DFT results

When orthorhombic Sc₃Co₄P₄ (space group Immm) is calculated with DFT (PBEsol), the ρ is 5.86 g cm⁻³, the decomposition energy ΔEd (compound minus competing phases) is -12 meV atom⁻¹ and the density of states at the Fermi energy is 0.53 per eV per atom.
We ran r2SCAN meta-GGA on monoclinic calcium metasilicate (space group P2₁/c) and found that its ρ is 3.15 g cm⁻³, its decomposition energy ΔEd (compound minus competing phases) is 30 meV atom⁻¹ and its atomization energy per atom is 6.30 eV per atom. In the lab, CaSiO3 (wollastonite, triclinic, P-1) shows a density of 2.84 g/cm³.
We ran r2SCAN meta-GGA on tetragonal Mn₇SiO₁₂ (space group I4₁/acd) and found that its ρ is 4.82 g cm⁻³, its decomposition energy ΔEd (compound minus competing phases) is -14 meV atom⁻¹ and its atomization energy per atom is 5.30 eV per atom. In experiments on it, the density is 4.8 g/cm³ (braunite).
We ran r²SCAN+rVV10 on rhombohedral LuBiTe₃ (space group R3m) and found that its ρ is 7.57 g cm⁻³, its decomposition energy ΔEd (compound minus competing phases) is 23 meV atom⁻¹ and its atomization energy per atom is 3.82 eV per atom.
We ran r2SCAN meta-GGA on rhombohedral ScInS₃ (space group R3c) and found that its ρ is 3.90 g cm⁻³, its decomposition energy ΔEd (compound minus competing phases) is 45 meV atom⁻¹ and its atomization energy per atom is 4.49 eV per atom.
When monoclinic ScHf₅N₆ (space group C2/m) is calculated with r2SCAN meta-GGA, the ρ is 12.26 g cm⁻³, the decomposition energy ΔEd (compound minus competing phases) is 14 meV atom⁻¹, the atomization energy per atom is 7.35 eV per atom and the density of states at the Fermi energy is 0.28 per eV per atom.
We ran r2SCAN meta-GGA on NaNb3O8 (space group Pmmn) and found that its ρ is 4.18 g cm⁻³, its decomposition energy ΔEd (compound minus competing phases) is 23 meV atom⁻¹ and its atomization energy per atom is 6.42 eV per atom.
When ZnCoF6 (space group R-3) is calculated with r2SCAN meta-GGA, the ρ is 4.13 g cm⁻³, the decomposition energy ΔEd (compound minus competing phases) is -5 meV atom⁻¹ and the atomization energy per atom is 3.54 eV per atom.
We ran r2SCAN meta-GGA on KAu3Ge2 (space group Cmcm) and found that its ρ is 9.52 g cm⁻³, its decomposition energy ΔEd (compound minus competing phases) is 46 meV atom⁻¹, its atomization energy per atom is 3.32 eV per atom and its density of states at the Fermi energy is 0.27 per eV per atom.
We ran r2SCAN meta-GGA on monoclinic Li₄Ca₂MgGe₂N₆ (space group C2/m) and found that its ρ is 3.56 g cm⁻³, its decomposition energy ΔEd (compound minus competing phases) is -13 meV atom⁻¹ and its atomization energy per atom is 4.03 eV per atom.
When Ta4BS5 (space group C2/m) is calculated with r2SCAN meta-GGA, the ρ is 8.46 g cm⁻³, the decomposition energy ΔEd (compound minus competing phases) is 18 meV atom⁻¹, the atomization energy per atom is 6.43 eV per atom and the density of states at the Fermi energy is 0.20 per eV per atom.
We ran r2SCAN meta-GGA on monoclinic Sc₆SbSe₃ (space group P2₁/m) and found that its ρ is 4.66 g cm⁻³, its decomposition energy ΔEd (compound minus competing phases) is 94 meV atom⁻¹, its atomization energy per atom is 4.71 eV per atom and its density of states at the Fermi energy is 0.61 per eV per atom.
When orthorhombic MgRh₂P (space group Pnma) is calculated with r2SCAN meta-GGA, the ρ is 7.60 g cm⁻³, the decomposition energy ΔEd (compound minus competing phases) is -5 meV atom⁻¹, the atomization energy per atom is 4.77 eV per atom and the density of states at the Fermi energy is 0.37 per eV per atom.
We ran r2SCAN meta-GGA on Ti5InSb2 (space group I4/mcm) and found that its ρ is 6.65 g cm⁻³, its decomposition energy ΔEd (compound minus competing phases) is -7 meV atom⁻¹, its atomization energy per atom is 4.33 eV per atom and its density of states at the Fermi energy is 0.68 per eV per atom.
We ran r2SCAN meta-GGA on CaRu2SiC (space group Cmcm) and found that its ρ is 6.21 g cm⁻³, its decomposition energy ΔEd (compound minus competing phases) is 4 meV atom⁻¹, its atomization energy per atom is 5.85 eV per atom and its density of states at the Fermi energy is 0.66 per eV per atom.
We ran r²SCAN+rVV10 on monoclinic Pr₃Si₂S₈I (space group C2/c) and found that its ρ is 4.24 g cm⁻³ and its decomposition energy ΔEd (compound minus competing phases) is -36 meV atom⁻¹. When it is measured, the density is 4.326 g/cm³ (monoclinic, single crystal, calculated from X-ray cell).